Calculations on monoclinic SbSO4F (No. 9) with r²SCAN yield a ΔEf of -1.60 eV/atom. With r²SCAN, we obtain for orthorhombic ZnNiCaSi (No. 63) a ΔEf of -0.51 eV/atom. With r²SCAN, we obtain for orthorhombic NbCu2KS4 (No. 40) a ΔEf of -1.00 eV/atom. With r2SCAN+rVV10, we obtain for triclinic ScBaTlBr6 (No. 2) a ΔEf of -1.95 eV/atom. Calculations on tetragonal Cu2Pt4IrRh2 (No. 139) with r2SCAN+rVV10 yield a ΔEf of -0.09 eV/atom. With rev-vdW-DF2, we obtain for BeNH (P4/nmm) a ΔEf of -0.85 eV/atom. Calculations on monoclinic BeCsP (No. 12) with r²SCAN yield a ΔEf of -0.60 eV/atom. Calculations on hexagonal BiK3 (No. 194) with r2SCAN+rVV10 yield a ΔEf of -0.51 eV/atom. When it is measured, the formation enthalpy is -226.4 kJ/mol.